DFT results

Formula  Symmetry  Case  Method  Remark  Result
Fe1 S6 Ta2  C2/m  -  r2SCAN+rVV10  -  net magnetization 0.27 Bohr magnetons per atom
N2 Sc1 Zr1(11-20) surface  R-3m  6.4 Å thick film  HSE12s  doubtful: it includes the strain energy of another functional's geometry  surface energy σ 3.13 J/m2
Ni1 Si4 Zr4  C2/m  neutral Si vacancy (V_Si) (9-fold site), 27-site supercell  PBEsol  doubtful: the average over energy may be far from the value at the Fermi level itself, and can even change the other way  electronic DOS in a window of about ±0.4 eV centered on the Fermi energy 0.581 states/eV per atom
Al2 As1 P1(100) surface  Pca2_1  3.4 Å thick film  HSE06  -  valence band maximum below the vacuum level 6.21 eV
Cs2Sr2AsSb  P4mm  neutral Cs vacancy (14-fold site), 24-atom cell  r²SCAN  -  total magnetization of the cell 0.949 Bohr magnetons; highest spin magnetic moment among all atomic sites 0.128 Bohr magnetons
La1 Mg1 Pd2 Zn1  I-4m2  neutral Zn on the Pd site (Zn_Pd), 25-site supercell  PBEsol  -  electronic DOS in a window of about ±0.4 eV centered on the Fermi energy 0.525 states/eV per atom
Cs1 K1 Na2 Te2(10-10) surface  P-3m1  13.9 Å thick film  HSE06  -  calculated energy band gap 1.98 eV
Ca1 Mg1 O6 Sn2  R3  -  rigid-ion Morse (force field)  -  volume per atom 12.4 Å^3/atom
Ag2 Al1 S4 Tl1  I-4  Pb on the Ag site (Pb_Ag) (site 1 of 2), substituted fraction x = 1/8  r²SCAN  -  unit cell dimension a 5.880 Å; cell length c 11.21 Å; ⟨d⟩ from the doped site to its 4 NNs 2.819 Å; change in average atomic volume 3.748 %
In1 Rh7  Fm-3m  neutral Rh vacancy (V_Rh) (next to 12 Rh), 32-site supercell  r²SCAN  -  electronic DOS in a window of about ±0.4 eV centered on the Fermi energy 1.055 states/eV per atom
Cd2 S3 Se1 Zn2  R3m  -  HSE06  -  calculated largest gap near EF 1.499 eV; calculated gap between the highest occupied and lowest unoccupied levels 1.499 eV
In2 Ni1 Sc2 Sn4(100) surface  Cmmm  8.5 Å thick film  LDA  doubtful: it includes the strain energy of another functional's geometry  surface energy σ 1.12 J/m2